Computed values

Task: estimate the r2SCAN+rVV10 result for the reaction SiH2(g) + H* → SiH3* (insertion in a surface bond) at a surface Ge atom on H/Ge(110) (surface cell area 1.36 nm²).
Answer: d_Si-Ge (new bond, final state) 2.39 Å and d_Si-H (new bond, final state) 1.48 Å